First-principles data

At the DFT (r2SCAN) level, raspite (O₄PbW) shows an electron DOS effective mass of 6.0 m₀, a conduction band effective density of states N_c at room temperature of 3.7e+20 per cm³, a spacing of the two lowest CBs of 0.00 eV, a hole mass of 0.91 m₀, a m_h* (DOS) of 1.1 m₀ and a N_v at room temperature of 3e+19 per cm³.
At the r2SCAN+rVV10 level, Rb2MnS2 [Ibam] shows an electron DOS effective mass of 0.41 m₀, a conduction band effective density of states N_c at room temperature of 6.5e+18 per cm³, an energy of the next same-spin conduction band above the lowest conduction band of 0.43 eV, a hole mass of 7.3 m₀, a m_h* (DOS) of 9.9 m₀ and a N_v at room temperature of 7.8e+20 per cm³.